First-principles data

tetragonal IrLaCaSr2 (space group P4/mmm, no. 123), neutral Ir vacancy (V_Ir), supercell of 30 atoms / DFT (PBEsol) / density of states within about 0.4 eV of the Fermi level: 0.926 states/eV per atom